Computed values

Crystal & Space group & Method & Remark & Result \\
\hline
LaSeS & P4bm & Boltzmann equation in the hybrid HSE06 & k-mesh untested & ratio of the best direction's lattice thermal conductivity to the worst's at 300 K by the Boltzmann equation in HSE06 1.02; lattice thermal conductivity in its worst direction at 300 K by the Boltzmann equation in HSE06 1.64 W/(m K); mean lattice thermal conductivity in HSE06 at 300 K 1.65 W/(m K) \\
CaTi2O4 & Cmcm & Boltzmann equation in the hybrid HSE06 & without scattering by spins & ratio of the best direction's lattice thermal conductivity to the worst's at 300 K by the Boltzmann equation in HSE06 1.27; lattice thermal conductivity in its worst direction at 300 K by the Boltzmann equation in HSE06 10.62 W/(m K); mean lattice thermal conductivity in HSE06 at 300 K 11.7 W/(m K) \\
CuMoO$_{4}$-III & - & Boltzmann equation in the hybrid HSE06 & without scattering by spins & ratio of the best direction's lattice thermal conductivity to the worst's at 300 K by the Boltzmann equation in HSE06 4.35; lattice thermal conductivity in its worst direction at 300 K by the Boltzmann equation in HSE06 1.91 W/(m K); mean lattice thermal conductivity at 300 K by the Boltzmann equation in HSE06 5.66 W/(m K) \\